- Hf₂NbC₃ (space group Immm, no. 71): DFT-r2SCAN shear modulus G 208 GPa, Young's modulus E 495 GPa, Poisson coefficient 0.19, density 11.2 g/cm³, bulk modulus of elasticity 269 GPa, AU 0.03
- CsAs₄F₁₃ (space group I4̄, no. 82): DFT-r2SCAN average Cs Bader charge 0.97 e, average As Bader charge 2.08 e, average F Bader charge -0.71 e
- ScUS4 (space group C2/m): r2SCAN+rVV10 in-plane electron mass 5.7 m_0, m*_DOS (electrons) 5.3 m_0, electron effective density of states (Nc) at 300 K 3e+20 per cm³, energy distance to the next-lowest conduction band with the same spin orientation 0.12 eV, mdh* 27 m_0, effective density of states in the valence band at 300 K 3.4e+21 per cm³
- AgAuF₄ (space group Immm, no. 71): r2SCAN+rVV10 shifted to the HSE06 gap refractive index n (λ → ∞) 1.76, electronic part of the relative permittivity (εel) 3.10, refractive index at 589 nm 1.80, long-wavelength refractive-index anisotropy 0.218, birefringence at 589 nm 0.243, Abbe coefficient 25
- Hf₂CoRhAs₂ (space group Pm, no. 6): DFT-HSE06 calculated smallest direct gap 1.51 eV, calculated band gap in the presence of spin-orbit coupling 1.34 eV, calculated minimum direct band gap with spin-orbit coupling 1.50 eV
- CaPdP (space group P6̄m2, no. 187): DFT-r2SCAN NN Pd–P separation 2.35 Å, NN Ca–P separation 3.13 Å, NN Ca–Pd separation 3.13 Å
- Ca₂NiRhO₆ (space group P2₁/c, no. 14): r2SCAN+U energy separation to the next valence band of the same spin 0.00 eV
- MgGa2Te4 (space group I-4): DFT-HSE06 calculated smallest direct gap 2.44 eV, calculated band gap in the presence of spin-orbit coupling 1.88 eV, calculated minimum direct band gap with spin-orbit coupling 2.12 eV
- L12 Pt₃Cu: DFT-r2SCAN plasma frequency 6.56 eV, square root of the mean-square Fermi velocity 5.49 ×10⁵ m/s, product of electrical resistivity ρ and carrier mean free path λ 7.06 ×10⁻¹⁶ Ω m²
- Li₂TlReCl₈ (space group P1̄, no. 2): r2SCAN+rVV10 shifted to the HSE06 gap refractive index n in the crystallographic c direction at λ = 589 nm 1.99, index of refraction at 589 nm along a principal axis tilted 21° from b 1.84, refractive index at 589 nm normal to the bc plane 1.96
- La₅AuGa₄Al₁₅ (space group I4mm, no. 107): DFT-r2SCAN C11 115 GPa, C12 52.8 GPa, C13 63.6 GPa, C33 118 GPa, C44 37.0 GPa, C66 52.3 GPa
- La2TiVS6 (space group P21/c): DFT-r2SCAN incompressibility 83 GPa
- Ta₄BC (space group P2/m, no. 10): DFT-r2SCAN atomic volume 14.2 Å³ per atom
- KBa₂Ni₂F₉ (space group R3m, no. 160): r2SCAN+U Curie temperature TC 36 K, TMF 102 K, Weiss temperature -108 K, magnon energy bandwidth 26 meV
- GdRhO₃ (space group Pnma, no. 62): DFT-r2SCAN average spin moment per Gd atom including induced moments 7 μB
- V₇Si (space group I4/mmm, no. 139): DFT-r2SCAN free-carrier plasma energy without interband screening 3.83 eV, lowest unscreened intraband plasma energy over electric-field directions 3.38 eV, first (lowest) plasmon energy 20.56 eV, fraction of incident sunlight absorbed by an opaque specimen 39 %, fraction of daylight transmitted by a 10-nm-thick film 23 %, width of the hyperbolic frequency range 0.00 eV